First-principles data

NaSr3BiO6 in R-3c | r2SCAN meta-GGA | rms displacement along one axis at 0 K (Na): 0.063 Å | rms displacement along one axis at 0 K (Sr): 0.040 Å | rms displacement along one axis at 0 K (Bi): 0.026 Å | rms displacement along one axis at 0 K (O): 0.061 Å
AgP3Se6 in C2, No. 5 | r²SCAN and r²SCAN+rVV10 (remark: signs depend on the cell's orientation) | Pockels coefficient (r22): -21.4 pm/V | Pockels coefficient (r41): -18.8 pm/V | Pockels coefficient (r61): -10.5 pm/V | Pockels coefficient (r52): -2.43 pm/V | Pockels coefficient (r43): 1.59 pm/V | Pockels coefficient (r32): 1.03 pm/V
AuAsTeO6 in P-31c, No. 163 | r²SCAN+SOC (remark: The undoped crystal's own electrons and holes change the coefficient by 10 μV/K or more up to 10²¹ per cm³ at 300 K, up to 10²¹ at 600 K and up to 10²¹ at 900 K, and the second set's often at heavier doping and lower temperature too. Those values, of which some even have their sign reversed, hang on the overlap, and on giving electrons and holes the same relaxation time. r2SCAN can close a real gap) | undoped conductivity over relaxation time (a, 300 K): 26 ×10¹⁸ per Ω m s | undoped conductivity over relaxation time (a, 600 K): 32 ×10¹⁸ per Ω m s | undoped conductivity over relaxation time (a, 900 K): 37 ×10¹⁸ per Ω m s | undoped conductivity over relaxation time (c, 300 K): 25 ×10¹⁸ per Ω m s | undoped conductivity over relaxation time (c, 600 K): 29 ×10¹⁸ per Ω m s | undoped conductivity over relaxation time (c, 900 K): 33 ×10¹⁸ per Ω m s
GaSbO4 in I4_1md, No. 109 | r2SCAN meta-GGA | rms displacement at 298 K (Ga, c): 0.051 Å | rms displacement at 298 K (Ga, perpendicular to c): 0.064 Å | rms displacement at 298 K (Sb, c): 0.045 Å | rms displacement at 298 K (Sb, perpendicular to c): 0.052 Å | rms displacement at 298 K (O, c): 0.060 Å | rms displacement at 298 K (O, perpendicular to c): 0.074 Å
benitoite-type BaZrSi3O9, for T = 300 K | r2SCAN meta-GGA | lattice thermal conductivity: 2.6 W/(m K) | isotopically pure lattice thermal conductivity: 2.7 W/(m K) | lattice thermal conductivity in 100 nm grains: 2.0 W/(m K) | lattice thermal diffusivity: 1.4 mm²/s | isochoric heat capacity: 1.92 MJ/(m³ K) | heat capacity weighted anharmonic linewidth percent of frequency: 1.9
ZnAl2Se2S2 in C2, electrons | r²SCAN+SOC | highest power factor over relaxation time (300 K): 8.1 ×10¹⁰ W/(m K² s) | highest power factor over relaxation time (600 K): 29 ×10¹⁰ W/(m K² s) | highest power factor over relaxation time (900 K): 57 ×10¹⁰ W/(m K² s)
Rb2U3O8(TeO3)2 in P-1, electrons | HSE06+SOC (remark: The electrons are so heavy that they may hop rather than move in bands, which the calculation assumes) | Seebeck coefficient at 300 K (doping 1e+18 per cm³): -747 μV/K | Seebeck coefficient at 300 K (doping 1e+19 per cm³): -548 μV/K | Seebeck coefficient at 300 K (doping 1e+20 per cm³): -348 μV/K | Seebeck coefficient at 300 K (doping 1e+21 per cm³): -137 μV/K
Ba3AlP3 (barium aluminum phosphide) in Cmce, No. 64 | r²SCAN+SOC (remark: The undoped crystal's own electrons and holes change the coefficient by 10 μV/K or more up to 10¹⁸ per cm³ at 900 K, and the second set's often at heavier doping and lower temperature too. Those values hang on the gap, and on giving electrons and holes the same relaxation time. r2SCAN usually makes a gap too narrow. HSE06 gives these bands a gap of 1.31 eV) | undoped Seebeck coefficient with scattering by density of states (600 K): -654 μV/K | undoped Seebeck coefficient with scattering by density of states (900 K): -473 μV/K
Cu2BeSiS4 in I-42m, No. 121, for T = 600 K | r2SCAN meta-GGA | frequency below which heat is carried in 100 nm grains (50%): 70 cm-1 | frequency below which heat is carried in 100 nm grains (90%): 181 cm-1
SrCaGe (strontium calcium germanide) in Pnma, No. 62, for T = 600 K | r2SCAN meta-GGA | frequency below which heat is carried in 100 nm grains (50%): 50 cm-1 | frequency below which heat is carried in 100 nm grains (90%): 114 cm-1
BaLa2TiN4 in Cmcm | r2SCAN meta-GGA (remark: has imaginary modes; without LO-TO splitting) | highest zone-center phonon frequency: 764 cm-1
ZnMnF6 (zinc manganese fluoride) in R-3, No. 148 | r²SCAN+U | isochoric specific heat at 298 K: 0.686 J/(g K)